{"formula": "BiSb7Te12", "sg": "R3m", "case": "sheet, 2 layers", "xc": "RPBE+D3", "electron affinity [eV]": 4.11}